Simulation summary

When AgSb2As (P4mm) is calculated with HSE06, the theoretical band gap including spin-orbit coupling is 0.00 eV.
When Rb2SrCdI6 (R-3) is calculated with r²SCAN+rVV10, the Rb 4p orbital occupancy per atom is 6.0, the band center ε_4p − E_VBM of occupied Rb states is -9.83 eV, the Cd 4d orbital occupancy per atom is 10, the band center ε_4d − E_VBM of occupied Cd states is -7.65 eV, the I 5p orbital occupancy per atom is 5.7 and the band center ε_5p − E_VBM of occupied I states is -1.00 eV.
We ran r2SCAN on K2BaTa2O7 (I4/mmm) and found that its mh (∥ ab) is 2.6 mₑ and its hole mass parallel to the c-axis is 42 mₑ.
When C6H8N6 (C2/c) is calculated with r²SCAN+rVV10 shifted to the HSE06 gap, the index of refraction at 589 nm for light polarized 19° from the c-axis is 1.53, the index of refraction along b at a wavelength of 589 nm is 1.87 and the refractive index for 589 nm light polarised at an angle of 21° to the a-axis is 2.04.
When SrMg11Au (C2/m) is calculated with r2SCAN, the elastic modulus c44 is 37.5 GPa, the elastic modulus c55 is 23.3 GPa, the elastic modulus c66 is 18.1 GPa, the elastic modulus c15 is 1.2 GPa, the elastic modulus c25 is -5.6 GPa and the elastic modulus c35 is -0.9 GPa.
We ran r²SCAN+U on Ag(VO)2(PO4)2 (P21/c) and found that its bulk elastic modulus is 83 GPa.
When C6H15N3O9 (P21) is calculated with r²SCAN+rVV10, the C 2p orbital occupancy per atom is 2.4, the band center ε_2p − E_VBM of occupied C states is -5.28 eV, the H 1s orbital occupancy per atom is 0.5, the band center ε_1s − E_VBM of occupied H states is -6.11 eV, the O 2p orbital occupancy per atom is 4.7 and the band center ε_2p − E_VBM of occupied O states is -3.14 eV.
When CsBe2VCl8 (R-3) is calculated with HSE06, the theoretical direct band gap is 2.77 eV.
We ran r2SCAN on MnPd12Au5 (C2/m) and found that its mean Mn Bader volume is 10.8 Å3, its mean Pd Bader volume is 15.3 Å3 and its mean Au Bader volume is 17.3 Å3.
We ran r²SCAN+rVV10 on RbCuPS4 (I4/mcm) and found that its modulus of rigidity (G) is 7.9 GPa, its Young's modulus of elasticity is 20.6 GPa, its lateral contraction ratio ν is 0.31, its calculated density is 2.59 g/cm^3, its bulk modulus is 15.0 GPa and its elastic anisotropy index Aᵁ is 7.3.
When TiNi12Sn3 (P4/mmm) is calculated with r2SCAN, the principal EFG component Vzz at the Ti site is 1.03 ×10²¹ V/m², the ηQ(Ti) is 0.00, the abs(CQ) for Ti is 6.12 MHz and the highest pure quadrupole resonance frequency of titanium is 1.31 MHz.
We ran r²SCAN+rVV10 on NH4SbO2 (P21/c) and found that its principal EFG component Vzz at the N site is 0.92 ×10²¹ V/m², its ηQ(N) is 0.58, its abs(CQ) for N is 0.456 MHz, its highest pure quadrupole resonance frequency of nitrogen is 0.408 MHz, its principal EFG component Vzz at the Sb site is -40.7 ×10²¹ V/m² and its ηQ(Sb) is 0.46.
When La2Ni2Al (Cmmm) is calculated with r2SCAN, the L* is 81, the CIELAB red-green coordinate a* is -2, the CIELAB b* is 3 and the chroma in the CIE L*a*b* colour space is 3.
We ran r2SCAN on YZr5N4 (C2/m) and found that its resistivity × MFP, worst axis is 39.7 ×10⁻¹⁶ Ω m².
We ran r2SCAN on V4MnAl (C2/m) and found that its volume is 13.5 Å3/atom.
We ran r2SCAN on B2 YRh and found that its real part of the relative permittivity at 633 nm is -5.1 and its imaginary permittivity ε″ at 633 nm is 8.9.
When CsScO2 (I-42d) is calculated with r2SCAN, the mh (∥ ab) is 2.0 mₑ and the hole mass parallel to the c-axis is 2.9 mₑ.
We ran r²SCAN+U on NaSrCrF6 (P21/c) and found that its conduction-band effective mass is 8.70 mₑ.
We ran r2SCAN on Fe3NiSb12 (R-3) and found that its plasma energy ħω_p is 0.72 eV, its vF,rms is 2.42 ×10⁵ m/s, its ρ0 × λ is 276 ×10⁻¹⁶ Ω m², its ħω_p,min is 0.71 eV, its ωp,max is 0.72 eV and its resistivity × MFP along the best axis is 274 ×10⁻¹⁶ Ω m².
We ran r2SCAN on LiIr3 (Imm2) and found that its N(EF) with SOC is 0.66 per eV per atom and its SOC-corrected cohesive energy is 5.39 eV per atom.
We ran r2SCAN on PdRu2O6 (P321) and found that its resistivity × MFP, worst axis is 116 ×10⁻¹⁶ Ω m² and its transport spin polarization Pt is 75 %.
We ran r²SCAN+rVV10 on C16H23NO8 (P1) and found that its n-type DOS effective mass is 13 mₑ, its effective density of states in the conduction band at 300 K is 1.2e+21 per cm³, its energy separation between the two lowest conduction bands is 2.63 eV, its m*_DOS,h is 21 mₑ, its Nv at 300 K is 2.3e+21 per cm³ and its energy separation ΔE to the next valence band is 0.15 eV.
When BaSrZnAs2 (Cmc21) is calculated with r²SCAN+rVV10, the conduction-band effective mass along a is 0.19 mₑ, the electron effective mass along c is 0.25 mₑ and the b-axis electron effective mass is 0.44 mₑ.
When C11H9F3N2O3 (P-1) is calculated with r²SCAN+rVV10, the C 2p orbital occupancy per atom is 2.6, the band center ε_2p − E_VBM of occupied C states is -4.77 eV, the H 1s orbital occupancy per atom is 0.7, the band center ε_1s − E_VBM of occupied H states is -5.04 eV, the O 2p orbital occupancy per atom is 4.4 and the band center ε_2p − E_VBM of occupied O states is -3.58 eV.
We ran r²SCAN+rVV10 on Tl3La2NpTe6 (C2/m) and found that its conduction-band effective mass is 0.88 mₑ.
We ran r²SCAN+rVV10 on Cs2GeCl4 (I4/mmm) and found that its nearest-neighbour Ge–Cl distance is 2.61 angstrom and its nearest-neighbour Cs–Cl distance is 3.43 angstrom.
We ran r2SCAN on HfPtSi (Pnma) and found that its partial DOS of Hf 5d states at EF per eV and Hf atom is 0.12, its partial DOS of Pt 5d states at EF per eV and Pt atom is 0.043 and its partial DOS of Si 3p states at EF per eV and Si atom is 0.027.
When Mn4OF8 (Cc) is calculated with r²SCAN+U, the hole effective mass along [101] is 8.9 mₑ and the hole effective mass along the b axis is 23 mₑ.
When L12 NbZn3 is calculated with r2SCAN, the reflectivity for light of wavelength 450 nm is 40 %, the reflectivity for light of wavelength 550 nm is 36 %, the reflectivity for light of wavelength 633 nm is 37 % and the reflectivity for light of wavelength 650 nm is 39 %.
We ran r2SCAN on MgHfPd (P4/nmm) and found that its mean Mg Bader volume is 7.3 Å3, its mean Hf Bader volume is 17.0 Å3 and its mean Pd Bader volume is 30.5 Å3.
We ran r2SCAN on V2WRh5 (Pbam) and found that its V 3d orbital occupancy per atom is 3.8, its occupied V 3d band center relative to the Fermi level is -2.15 eV, its W 5d orbital occupancy per atom is 4.8, its occupied W 5d band center relative to the Fermi level is -2.94 eV, its Rh 4d orbital occupancy per atom is 8.2 and its occupied Rh 4d band center relative to the Fermi level is -3.21 eV.
When C6H15Cl2N (P-1) is calculated with r²SCAN+rVV10, the Cl 3p orbital occupancy per atom is 5.4 and the band center ε_3p − E_VBM of occupied Cl states is -1.16 eV.